[PET-OMAD-S (machine-learned potential)] Hg4SeTe3 in R-3m: bulk modulus = 59 GPa
[PBE] tin disulfide (SnS2) in Fd-3m, #227: bulk modulus = 37 GPa [lab value: SnS2 (P-3m1): bulk modulus = 27.9 GPa]
[PBEsol] bcc chromium: bulk modulus = 285 GPa [lab value: bulk modulus = 160.1 GPa (293 K)]
[PET-MAD-S 1.6 (machine-learned potential)] magnesium tin nitride (MgSnN2) in P3m1, #156: bulk modulus = 126 GPa
[SevenNet-0 (machine-learned potential)] Al2AsGaSb2 in P3m1, #156: bulk modulus = 50 GPa
[rSCAN] AuCTi3 in Pm-3m, #221: bulk modulus = 184 GPa
[PBE] BrCsITl in P4/mmm, #123: bulk modulus = 11 GPa
[EAM (force field)] Fe2Co5Pd3 in P3m1: bulk modulus = 170 GPa
[MACE-MPA-0+D3(BJ) (machine-learned potential)] cubic gallium antimonide: bulk modulus = 54 GPa [lab value: bulk modulus = 57 GPa (zincblende)]
[PET-OMat-S (machine-learned potential)] CrIn2O6Ti in P-6m2, #187: bulk modulus = 160 GPa
[SevenNet-0 (machine-learned potential)] CoFeNi2Si8 in Cm, #8: bulk modulus = 144 GPa
[Stillinger-Weber (force field)] CdHgZnS3 in P3m1: bulk modulus = 78 GPa
[PET-OMat-S (machine-learned potential)] rock-salt yttrium bismuthide: bulk modulus = 51 GPa
[MACE-MPA-0 (machine-learned potential)] N2WZr in P-3m1, #164: bulk modulus = 287 GPa
[PBEsol] GaN3Sc2 in I4/mmm, #139, on the lattice of Sc2InN3: bulk modulus = 138 GPa
[SevenNet-0+D3(BJ) (machine-learned potential)] cubic perovskite yttrium orthoaluminate in Pm-3m, #221: bulk modulus = 204 GPa [lab value: YAlO3 (Pnma): bulk modulus = 192 GPa]